Simulation summary

DD-PBE0 on HSE06 geometries gives a niobium-on-silicon substitution in 4H-SiC (4H polytype, charge 0, spin 1/2, on the quasi-cubic site of Si, about C1 symmetry, nucleus: Nb with 4 C at 2.02 to 2.12 Å, part of the defect and with the most spin) (remark: not fully relaxed) a Voronoi spin population of the atom of 0.667 electrons.

a mean-field microkinetic model on optB88-vdW//rev-vdW-DF2 (worse than guessing on published processes) predicts that thermal ALD of CoSi2 on Co/Si-terminated CoSi2(110) from Co(iPr-amd)2, then SiH3CH3 (doses: 10 Pa for 2 s then 100 Pa for 10 s, with 5 s purges, iPr-amd: N,N'-diisopropylacetamidinate) (remark: this model missed its lab check; the precursor already loosens a ligand as it lands; the model has no sink for the precursor's carbon, so any that stays limits growth; no growth of CoSi2, with solid C favoured; that may be false, as this functional puts deposition too far uphill) has a net growth per cycle (GPC) of Co at 100 °C of 0.00 atoms/nm², a net growth per cycle (GPC) of Si at 100 °C of 0.00 atoms/nm², a net growth per cycle (GPC) of Co at 200 °C of 0.00 atoms/nm² and a net growth per cycle (GPC) of Si at 200 °C of 0.00 atoms/nm².

r2SCAN+rVV10 predicts that a loss peak (mostly the C-H stretch of CH bonded to two C and Ru) in the infrared difference spectrum (after less before, reacting groups only, field normal to the surface, 20 cm-1 line width) of the step O-Ru(C5H5)* + H2O → O-Ru(OH)* + CpH (earlier: RuCp2 binds at O-H and loses Cp as CpH) on (101)-oriented alpha-cristobalite SiO2 with 4.9 Q3 Si-OH surface sites per nm² (1.6 nm² supercell) (remark: not checked against measurements; the product may have lower forms) has a per-cell reduction in infrared intensity IIR, from peak height as a single-line equivalent of 1.9 km/mol.

r2SCAN predicts that a Zn atom (bonded to 4 O; 3.75 Å from the defect) at an O vacancy (charge 0; the missing O was bonded to 1 In, 1 Ga and 1 Zn; nearest metals Zn at 1.6 Å, Ga at 1.6 Å, In at 2.2 Å, Ga at 3.2 Å and Ga at 3.7 Å) in amorphous In-Ga-Zn oxide (In:Ga:Zn = 3:2:1) (remark: such values missed their lab check; a learned potential made the glass) has an electric quadrupole interaction constant C_Q(⁶⁷Zn) of -18.0 MHz and an electric field gradient asymmetry parameter of 0.80.